Simulation summary

monoclinic Ba₂SiTe₂Se₂ (space group P2₁/m, monoclinic), (011) surface plane, BaTe-terminated, with Se beneath by r2SCAN+rVV10 => mean in-plane tensile surface stress 0.3 N/m
monoclinic LaCuTeSe (space group P2₁/c, monoclinic), (112) surface plane, terminated by Te (out of La₂CuTeSe), with La₂CuSe (out of La₂CuTeSe) and Se beneath by r2SCAN+rVV10 => mean in-plane tensile surface stress 0.4 N/m
orthorhombic HfBe (space group Cmcm, orthorhombic), (010) surface plane, Hf-terminated, with Be beneath by r²SCAN => mean in-plane tensile surface stress 2.0 N/m
tetragonal Fe₄Ir (space group I4/m, tetragonal), (101) surface plane, Fe-terminated, with Fe and Ir beneath by r²SCAN => mean in-plane tensile surface stress 3.2 N/m